CdLiTe<sub>3</sub>Zn (P-3m1), (01-13) slab by r2SCAN+rVV10 (remark: perhaps lowered by a distortion) → surface energy per unit area 0.23 J m⁻²
Ba<sub>5</sub>Nb<sub>2</sub>O<sub>11</sub> (C2/c), (021) slab by r2SCAN → surface energy per unit area 0.83 J m⁻²
NaO<sub>12</sub>Pb<sub>3</sub>SnV<sub>3</sub> (P-3), (2-1-11) slab by r2SCAN → surface energy per unit area 0.37 J m⁻²
Ru<sub>7</sub>ScTi<sub>6</sub> (R-3), (14-50) slab by r2SCAN → surface energy per unit area 2.75 J m⁻²
Al<sub>3</sub>Ga<sub>5</sub>GeO<sub>14</sub> (C2/m), (20-3) slab by r2SCAN → surface energy per unit area 1.31 J m⁻²
α-Bi<sub>2</sub>Te<sub>3</sub>, (0001) slab by r2SCAN+rVV10 → surface energy per unit area 0.15 J m⁻²
ThCr2Si2-type Ir<sub>2</sub>LaSi<sub>2</sub>, (104) slab by r2SCAN+rVV10 → surface energy per unit area 1.89 J m⁻²
Fe<sub>8</sub>Ga (C2/m), (40-1) slab by r2SCAN → surface energy per unit area 2.34 J m⁻²
B<sub>2</sub>Ni<sub>3</sub>Y (P6/mmm), (10-11) slab, spin-unpolarized by r2SCAN → surface energy per unit area 1.68 J m⁻²
Ge<sub>3</sub>O<sub>24</sub>Se<sub>8</sub>Sn (P-1), (01-1) slab by r2SCAN+rVV10 → surface energy per unit area 0.73 J m⁻²
CIr<sub>2</sub>W<sub>3</sub>Zn (Fd-3m), (111) slab by PBEsol → surface energy per unit area 2.35 J m⁻²
Ag<sub>23</sub>Br<sub>8</sub>ClS<sub>8</sub> (Pm), (210) slab by r2SCAN (remark: perhaps lowered by a distortion) → surface energy per unit area 0.22 J m⁻²
BaBi2S4 (Pnma), (011) surface by r2SCAN → surface energy per unit area 0.44 J m⁻²
Al<sub>16</sub>Li<sub>16</sub>S<sub>2</sub>Se<sub>37</sub>Zn<sub>8</sub> (P1), (100) slab by r2SCAN+rVV10 → surface energy per unit area 0.74 J m⁻²
O<sub>12</sub>SbW<sub>2</sub>Y<sub>3</sub> (Pc), (21-1) slab by r2SCAN → surface energy per unit area 0.87 J m⁻²
K<sub>2</sub>PPt<sub>8</sub> (Amm2), (151) slab by r2SCAN → surface energy per unit area 1.14 J m⁻²
In9AlSb2As8 (P-4), (100) surface by r2SCAN+rVV10 → surface energy per unit area 0.77 J m⁻²
Ga<sub>8</sub>Pt<sub>3</sub>Tm<sub>3</sub> (Immm), (101) slab by r2SCAN → surface energy per unit area 1.40 J m⁻²
Ni<sub>9</sub>Pt<sub>7</sub> (R-3m), (01-15) slab by r2SCAN → surface energy per unit area 2.03 J m⁻²
Pd<sub>2</sub>Y<sub>3</sub> (R-3), (10-10) slab by r2SCAN → surface energy per unit area 1.08 J m⁻²
K4ZnO3 (Cc), (011) surface by r2SCAN → surface energy per unit area 0.37 J m⁻²
AgTaO3 (C2/c), (11-1) surface by r2SCAN (remark: perhaps lowered by a distortion) → surface energy per unit area 0.72 J m⁻²
Al<sub>2</sub>As<sub>4</sub>KS<sub>10</sub>Tl (P1), (110) slab by r2SCAN → surface energy per unit area 0.23 J m⁻²
AgAsBa<sub>2</sub>Li<sub>2</sub>Te<sub>2</sub> (P6<sub>3</sub>/mmc), (0001) slab by r2SCAN → surface energy per unit area 0.26 J m⁻²